Computed values

Co4S5 (#82) by DFT-r2SCAN → energy of formation -0.4 eV/atom
K3As2F9 (#155) by r²SCAN+rVV10 → energy above competing phases 172 meV/atom
BaSrCaAs2 (#11) by DFT-r2SCAN → volume 35 Å³/atom
hexagonal holmium manganite (#185) by DFT-r2SCAN → energy of formation -3.1 eV/atom
Y3Cu2BeAl3 (P-62m) by DFT-r2SCAN → shear modulus 56 GPa, Young's modulus 139 GPa
Na4Be2O(BO3)2 (#5) by DFT-HSE06 → calculated band gap 5.5 eV
Re2Ru5B13 (#156) by DFT-r2SCAN → volume 9 Å³/atom
Cs3MnCl5 (#140) by r²SCAN+rVV10 → net moment 0.0 μB/atom
LBO (LiB3O5) (Pna21) by r²SCAN+rVV10 → bulk modulus 91 GPa
BaReO3 (#221) by DFT-r2SCAN → density 9.34 g/cm³, cohesive energy 5.93 eV/atom
zirconium(IV) pyrophosphate (#58) by DFT-r2SCAN → net moment 0.0 μB/atom
α-PbO2 (Pbcn) by DFT-r2SCAN → energy of formation -1.0 eV/atom; vs experimental value: formation enthalpy = -265.8 kJ/mol, or -0.9183 eV/atom (α, 298 K)
BeZr6Br12 (#148) by r²SCAN+rVV10 → energy of formation -1.5 eV/atom
NaY2C (#194) by DFT-r2SCAN → energy of formation -0.2 eV/atom
KTlFe2O4 (#148) by r²SCAN+U → net moment 0.0 μB/atom
CsRbTeO3 (P-3m1) by r²SCAN+rVV10 → bulk modulus 27 GPa